DFT-PBEsol run on monoclinic MgZnMo2O8 (P2) finished: calculated lowest direct band-gap energy E_dir = 2.393 eV